Computed values

compound; case; functional; remark; result
W (110), bare; "reaction Ru(tmm)(CO)3 → Ru(tmm)(CO)2* + CO* (Ru(tmm)(CO)3 = tricarbonyl(trimethylenemethane)ruthenium) at a full inhibitor layer of butanethiol (bound by BuSH → C4H9* + S* + ½ H2; 2.7 per nm²), less one molecule per cell,, 1.48 nm² cell"; r2SCAN+rVV10; "an unconfirmed saddle; the inhibitors move aside, over an unknown barrier"; "reacting Ru-C distance at the transition state 2.46 Å; reacting Ru-W distance at the transition state 2.49 Å; reacting C-W distance at the transition state 2.15 Å"
Ru (0001), bare; "reaction Ru(tmm)(CO)3 → Ru(tmm)(CO)2* + CO* (Ru(tmm)(CO)3 = tricarbonyl(trimethylenemethane)ruthenium) at a full inhibitor layer of thiophene (bound by thiophene → C4H4S*; 2.5 per nm²), 1.57 nm² cell"; r2SCAN+rVV10; an unconfirmed saddle; "reacting Ru-C distance at the transition state (shorter of two) 2.44 Å; reacting Ru-C distance at the transition state (longer of two) 2.58 Å; reacting Ru-Ru distance at the transition state 4.00 Å"
pristine C54-TiSi₂(001); "reaction Ru(tmm)(CO)3 → Ru(tmm)(CO)2* + CO* (Ru(tmm)(CO)3 = tricarbonyl(trimethylenemethane)ruthenium) at a full inhibitor layer of 3-hexyne (bound by hexyne → C6H9* + H*; 2.6 per nm²), less one molecule per cell,, 1.57 nm² cell"; r2SCAN+rVV10; the slab has a lower form; "reacting Ru-C distance at the transition state 3.20 Å; reacting Ru-Si distance at the transition state 3.90 Å; reacting C-Si distance at the transition state 1.88 Å"
Cu (111), bare; "reaction Ru(tmm)(CO)3 → Ru(tmm)(CO)2* + CO* (Ru(tmm)(CO)3 = tricarbonyl(trimethylenemethane)ruthenium) at a full inhibitor layer of methanethiol (bound by MeSH → CH3S* + ½ H2; 6.1 per nm²), less one molecule per cell,, 1.48 nm² cell"; r2SCAN+rVV10; "a spectator ligand has slipped on or left its metal; an unconfirmed saddle; the inhibitors move aside, over an unknown barrier"; "reacting Ru-C distance at the transition state 2.41 Å; reacting C-Cu distance at the transition state 1.95 Å"
clean TiN(100); "reaction Ru(tmm)(CO)3 → Ru(tmm)(CO)2* + CO* (Ru(tmm)(CO)3 = tricarbonyl(trimethylenemethane)ruthenium) at a full inhibitor layer of N,N-dimethylaniline (bound by PhNMe2 → C8H10N* + ½ H2; 2.2 per nm²), less one molecule per cell,, 1.78 nm² cell"; r2SCAN+rVV10; its electronic state is in doubt; "reacting Ru-C distance at the transition state 2.60 Å; reacting Ru-Ti distance at the transition state 3.13 Å; reacting C-Ti distance at the transition state 2.24 Å"